DFT results

Within DFT (r2SCAN), a neutral O-site vacancy (V_{O}) in benitoite (TiBaSi3O9) (12l Wyckoff site, x = 0.1, y = 0.42, z = 0.11, oxygen-rich) is found to have a formation energy of the unrelaxed defect of 6.35 eV and a net magnetic moment change Δμ of 0.0 μB. Within DFT (r2SCAN), a neutral K-site vacancy (V_{K}) in K3Lu(PO4)2 (potassium lutetium double phosphate) (No. 147) (1a site (0, 0, 0), K-rich conditions) is found to have a formation energy of the unrelaxed defect of 5.35 eV and a net magnetic moment change Δμ of 1 μB. A neutral O vacancy in CuGa2O(SeO3)3 (Pmna) (site 8i at 0.21 0.18 0.11, O-rich) was studied in DFT (r2SCAN), where its formation energy of the unrelaxed defect equals 2.70 eV and its net magnetic moment change Δμ equals 0.0 μB. A neutral Ti-site vacancy (V_{Ti}) in FeB-type titanium monosilicide (under titanium-rich conditions) was studied in DFT (r2SCAN), where its formation energy of the unrelaxed defect equals 3.65 eV and its net magnetic moment change Δμ equals 0.0 μB.